Simulation summary

| Compound | Symmetry | Method | Volume at 300 K with vibrations by a learned potential [Å³ per atom] |
|---|---|---|---|
| Sr₆Mg₂₃Ag | Fm3̄m | a learned potential, at 300 K with vibrations, on a structure that the potential relaxed and DFT didn't | 28.22 |